Calculated properties

According to RPBE at r²SCAN's lattice, the complex formed by S substituting for N and Si substituting for Al (S_N–Si_Al) in w-aluminium nitride (q = 0, point group C1, approximately Cs) has an average distance between the defect Si atom and 3 neighboring N atoms of 1.820 Å.